aluminium nitride, Sb on the Al site, charge state -2, free-carrier scattering neglected, defect concentration 1 × 10²⁰ cm⁻³, directionally averaged by PBEsol (partly with r²SCAN force constants) + T-matrix and Boltzmann transport (remark: the same calculation in r2SCAN missed its lab check on dopants that give free carriers; the defect's scattering is probably a little low; from a small supercell, whose images affect the defect strongly) → lattice thermal conductivity at 300 K (free paths limited by boundaries to 20 nm) 22.8 W/(m K), lattice thermal conductivity at 300 K (free paths limited by boundaries to 100 nm) 38.8 W/(m K), lattice thermal conductivity at 300 K (free paths limited by boundaries to 1000 nm) 51.3 W/(m K)
4H-carborundum (space group No. 186), Zn on the C site, 4H polytype, hexagonal carbon site, q = +1, 3 unpaired spins, without phonon-carrier scattering, orientation-averaged by r²SCAN + T-matrix and Boltzmann transport (remark: this method missed its lab check on dopants that give free carriers; the defect's scattering is probably a little low; leaves out scattering by the defect's spin or reorientation; rough, as it's largely extrapolated to long waves) → lattice thermal conductivity at 300 K (1e21 defects/cm³) 64.4 W/(m K)
cubic boron monoarsenide, F on the As site, charge state -1, 1 unpaired electron, off-center F, free-carrier scattering neglected by r²SCAN + T-matrix and Boltzmann transport (remark: this method missed its lab check on dopants that give free carriers; leaves out scattering by the defect's spin or reorientation; rough, as it's largely extrapolated to long waves) → lattice thermal conductivity at 300 K (1e21 defects/cm³) 35.9 W/(m K)
IGZO (space group No. 160), Sb on the Ga site, ordered host, defect charge +2, defect density 1E20/cm³, carrier scattering of phonons omitted, direction-averaged by HSE06 (partly with r²SCAN force constants) + T-matrix and Boltzmann transport (remark: the same calculation in r2SCAN missed its lab check on dopants that give free carriers; the defect's scattering is probably a little low; the real, disordered material conducts heat much less well) → lattice thermal conductivity at 300 K (with only the defect's force-constant change) 23.3 W/(m K)
corundum (aluminium oxide), Ge on the Al site, charge state -1, free-carrier scattering neglected, defect concentration 1 × 10²⁰ cm⁻³, directionally averaged by HSE06 (partly with r²SCAN force constants) + T-matrix and Boltzmann transport (remark: the same calculation in r2SCAN missed its lab check on dopants that give free carriers; the defect's scattering is probably a little low) → lattice thermal conductivity at 300 K (with only the defect's force-constant change) 30.3 W/(m K)
magnesium monoxide, Be on the Mg site, charge state 0, optimized geometry with off-center Be, 1E20 defects/cc by HSE06 (partly with r²SCAN force constants) + T-matrix and Boltzmann transport (remark: the same calculation in r2SCAN missed its lab check) → lattice thermal conductivity at 300 K (free paths limited by boundaries to 20 nm) 16.9 W/(m K), lattice thermal conductivity at 300 K (free paths limited by boundaries to 100 nm) 26.3 W/(m K), lattice thermal conductivity at 300 K (free paths limited by boundaries to 1000 nm) 35.7 W/(m K)
beta-trisilicon tetranitride, Sn on the Si site, orientationally averaged, 1×10²⁰ cm⁻³ defects in the -2 charge state, Sn displaced on relaxation into an interstitial–vacancy-like pair, without phonon–carrier scattering by HSE06 (partly with r²SCAN force constants) + T-matrix and Boltzmann transport (remark: the same calculation in r2SCAN missed its lab check on dopants that give free carriers; the defect's scattering is probably a little low; this method makes the pure crystal's conductivity far too high) → lattice thermal conductivity at 300 K (with only the defect's force-constant change) 91.1 W/(m K)
C (space group Fd-3m), Re on C's site, charge -1, no free-carrier scattering, 1e20 defects/cm³ by r²SCAN + T-matrix and Boltzmann transport (remark: this method missed its lab check on dopants that give free carriers) → lattice thermal conductivity at 300 K (free paths limited by boundaries to 20 nm) 61.6 W/(m K), lattice thermal conductivity at 300 K (free paths limited by boundaries to 100 nm) 164 W/(m K), lattice thermal conductivity at 300 K (free paths limited by boundaries to 1000 nm) 301 W/(m K)